Calculated properties

α-cristobalite SiO2(101) surface with 4.9 single silanol groups per nm², N atom (in a molecule with no bond to the surface; bonded to 2 C and Ta; one of 5 alike) of intact adsorbed Ta(NMe2)5, coverage 0.61 per nm²; r2SCAN ΔSCF on r2SCAN+rVV10 geometries (remark: its lab check passed, but had no case like this; at best metastable, as a reacted form is lower); E_B(N 1s) (adsorbate-free surface E_vac = 0, calibrated to one experimental line): 402.88 eV
bare (0001) β-Si3N4, surface N atom (bonded to 2 Si, and to Si of the adsorbate; 0.2 Å below the adsorbate-free surface's top heavy atom) beside the adsorbed product of the step SiCl3* → SiCl2* + Cl* (earlier: Si2Cl6 dissociates at its bond to SiCl3; SiCl3 = trichlorosilyl), coverage 0.67 per nm²; r2SCAN ΔSCF on r2SCAN+rVV10 geometries (remark: its lab check passed, but had no case like this; the surface is metastable, as it has a lower form; the product may have lower forms); E_B(N 1s) (adsorbate-free surface E_vac = 0, calibrated to one experimental line): 403.52 eV; nitrogen 1s core-electron binding energy shift (ΔCEBE) from the same level in the substrate: 0.88 eV; initial-state component of the N 1s binding energy shift with respect to the substrate line: 1.24 eV; final-state contribution to the N 1s core-level shift relative to the substrate peak: -0.36 eV